DFT results

formula; symmetry; system; theory; a [Å]; cell length b [Å]; c [Å]; ⟨d⟩ from the doped site to its 2 NNs [Å]; relative change in mean atomic volume [%]
Ca3Al2P4; C2/c; Se substituting for P (6-fold site), 1 in 16; r2SCAN meta-GGA; 12.67; 9.834; 6.443; 2.510; 0.219